First-principles data

CuAu-I ordered In$_{0.5}$Ga$_{0.5}$As, As antisite on the Ga site (As$_{\mathrm{Ga}}$), net spin 0 μB at charge +2 and 1 μB at charge +1 | HISS (remark: such values missed their lab check) | E$_{rel}$ (q = +2, from the q = +1 geometry): 0.19 eV | S (q = +2, from the q = +1 geometry): 10 | effective phonon frequency ħΩ for charge state +2 in the +2/+1 configuration coordinate diagram: 18 meV | E$_{rel}$ (q = +1, from the q = +2 geometry): 0.19 eV | S (q = +1, from the q = +2 geometry): 11 | effective phonon frequency ħΩ for charge state +1 in the +2/+1 configuration coordinate diagram: 18 meV
ZnTe [F-43m], Cl on Te's site, net spin 1 μB at charge 0 and 0 μB at charge -1 | HSE06 (remark: one charge is never the lowest (negative U); from an extrapolated curve; such values missed their lab check) | E$_{rel}$ (q = -1, from the q = 0 geometry): 1.66 eV
β-silicon nitride [P6$_{3}$/m], C-H pair (C$_{\mathrm{N}}$–H$_{\mathrm{i}}$), on the N site with 3 Si neighbours at a mean 1.73 Å, net spin 0 μB at charge +2 and 1 μB at charge +1, in a metastable form at charge +1 | r2SCAN (remark: one charge is never the lowest (negative U); the pair isn't bound at some charges; one charge would lose its carrier to a band; from an extrapolated curve; such values missed their lab check) | E$_{rel}$ (q = +2, from the q = +1 geometry): 1.27 eV | S (q = +2, from the q = +1 geometry): 19
4H-silicon carbide, As-vacancy pair (As$_{\mathrm{Si}}$–Vac$_{\mathrm{Si}}$), on the hexagonal site of Si and the quasi-cubic site of Si, net spin 2 μB at charge +1 and 3 μB at charge 0, in a metastable form at charge +1 | HISS (remark: the same atoms are lower as another defect; may be a broken-symmetry spin state; the spin is unsure; such values missed their lab check) | E$_{rel}$ (q = +1, from the q = 0 geometry): 0.37 eV | S (q = +1, from the q = 0 geometry): 6.6 | effective phonon frequency ħΩ for charge state +1 in the +1/0 configuration coordinate diagram: 48 meV | E$_{rel}$ (q = 0, from the q = +1 geometry): 0.31 eV | S (q = 0, from the q = +1 geometry): 5.8 | effective phonon frequency ħΩ for charge state 0 in the +1/0 configuration coordinate diagram: 45 meV